1. SrCa$_{2}$Te$_{3}$ (Immm, No. 71), interstitial strontium ($\mathrm{Sr_{i}}$): r2SCAN+rVV10 with HSE06 band edges (remark: further charges may be stable) number of unpaired electrons (q = +2) 0.00, number of unpaired electrons (q = +1) 1
2. Sc$_{11}$Nb$_{3}$O$_{24}$ (P1, No. 1), titanium incorporated on the niobium sublattice ($\mathrm{Ti_{Nb}}$), on the 1a site, fractional coordinates 0.75, 0.75, 0.75: r2SCAN with HSE06 band edges number of unpaired electrons (q = +1) 0.00, number of unpaired electrons (q = 0) 1, number of unpaired electrons (q = -1) 0.00